[DFT-r2SCAN] amorphous oxide with a metal composition of In:Ga:Zn = 1:4:1, In atom (bonded to 6 O; 3.81 Å from the defect) at an O vacancy holding two H (charge +2; as one H on metal and a hydroxyl; the missing O was bonded to 1 In and 2 Ga; nearest metals Ga at 1.6 Å, Ga at 2.0 Å, In at 2.6 Å, Ga at 3.2 Å and Ga at 3.3 Å) (remark: such values missed their lab check, which had only other elements; a learned potential made the glass): quadrupole coupling C_Q of ¹¹⁵In = -195 MHz, field-gradient asymmetry η = 0.79
[LAK on r2SCAN geometries] amorphous oxide with a metal composition of In:Ga:Zn = 1:1:2, In atom (bonded to 5 O at 2.05 to 2.51 Å), defect-free, quenched sample 1 (remark: such values missed their lab check, which had only other elements; a learned potential made the glass): quadrupole coupling C_Q of ¹¹⁵In = -324 MHz
[DFT-r2SCAN] amorphous InGaZnO4 of low density (5.53 g/cm³), In atom (bonded to 6 O; 2.85 Å from the defect) at interstitial H (charge -1; as a hydroxyl; nearest metals Ga at 2.4 Å, Ga at 2.5 Å, Zn at 2.5 Å, Zn at 2.7 Å and In at 2.9 Å) (remark: such values missed their lab check, which had only other elements; a learned potential made the glass; metals trap two of the electrons, and in HSE06 such forms are almost never as stable as charge +1; includes a lasting rearrangement of the glass): quadrupole coupling C_Q of ¹¹⁵In = -161 MHz, field-gradient asymmetry η = 0.73
[DFT-r2SCAN] amorphous oxide with a metal composition of In:Ga:Zn = 3:2:1, In atom (bonded to 5 O; 3.95 Å from the defect) at interstitial H (charge -1; as a hydroxyl; nearest metals Zn at 2.6 Å, Ga at 2.6 Å, In at 2.8 Å, Ga at 2.9 Å and Zn at 3.3 Å) (remark: such values missed their lab check, which had only other elements; a learned potential made the glass; metals trap two of the electrons, and in HSE06 such forms are almost never as stable as charge +1; includes a lasting rearrangement of the glass): quadrupole coupling C_Q of ¹¹⁵In = 217 MHz, field-gradient asymmetry η = 0.81
[DFT-r2SCAN] amorphous In-Ga-Zn oxide (In:Ga:Zn = 3:1:2), In atom (bonded to 6 O; 3.86 Å from the defect) at an O vacancy holding one H (charge +1; as H on metal; the missing O was bonded to 3 In; nearest metals In at 2.0 Å, In at 2.0 Å, In at 2.2 Å, Ga at 3.5 Å and Zn at 3.7 Å) (remark: such values missed their lab check, which had only other elements; a learned potential made the glass; the sign means little, as η is near 1): quadrupole coupling C_Q of ¹¹⁵In = -168 MHz, field-gradient asymmetry η = 1
[HSE06 on r2SCAN geometries] In-Zn-O in the amorphous phase (In:Zn at. ratio 1:1), In atom (bonded to 4 O and 1 H; to 5 O without the defect; 2.22 Å from the defect) at an O vacancy holding two H (charge 0; as two H on metals; the missing O was bonded to 4 In; nearest metals In at 2.1 Å, In at 2.2 Å, In at 2.2 Å, In at 2.3 Å and Zn at 3.5 Å) (remark: such values missed their lab check, which had only other elements; a learned potential made the glass): quadrupole coupling C_Q of ¹¹⁵In = -176 MHz
[HSE06 on r2SCAN geometries] amorphous oxide with a metal composition of In:Ga:Zn = 4:1:1, In atom (bonded to 6 O at 2.06 to 2.34 Å), defect-free, quenched sample 3 (remark: such values missed their lab check, which had only other elements; a learned potential made the glass): quadrupole coupling C_Q of ¹¹⁵In = 280 MHz
[DFT-r2SCAN] In2O3 in the amorphous state, In atom (bonded to 5 O; 3.76 Å from the defect) at an O vacancy holding two H (charge 0; as two H on metals; the missing O was bonded to 4 In; nearest metals In at 2.0 Å, In at 2.1 Å, In at 2.9 Å, In at 3.2 Å and In at 3.6 Å) (remark: such values missed their lab check, which had only other elements; a learned potential made the glass; the structure isn't a minimum in HSE06): quadrupole coupling C_Q of ¹¹⁵In = 232 MHz, field-gradient asymmetry η = 0.56